{"formula": "otherwise uncovered silicon (001) surface with 2×1 periodicity", "case": "reaction SiH3* → SiH2* + H* (decomposition of an adsorbed fragment; the group's H moves to a surface Si atom that is bonded to its site, and its Si atom bonds to a surface Si atom that is bonded to its site) at neighbouring atoms of two dimers in one row (Si-SiH3 and Si-H), 2.36 nm² surface cell", "xc": "rev-vdW-DF2//r²SCAN+rVV10", "remark": "r2SCAN+rVV10 missed its lab check on barriers; a state with two lone dangling bonds may have a lower, spin-polarized form", "activation barrier [eV]": 0.45, "reverse activation energy [eV]": 0.57}
{"formula": "hydroxylated α-cristobalite SiO2(101) with 4.9 single silanols per nm²", "case": "etch step (*NH)(*O)2SiF + CH3F(g) → (*O)2SiF2···*NH(CH3) (CH3F adding across the Si-N back bond; NH in place of one of the site's O neighbours), 1.63 nm² surface cell", "xc": "ωB97M-V//r²SCAN+rVV10 with a CCSD(T) cluster correction", "remark": "r2SCAN+rVV10 missed its lab check on barriers", "E(TS) − E(adsorbed state) [eV]": 2.82, "ETS − E_separated reactants [eV]": 2.49, "reverse activation energy [eV]": 3.01}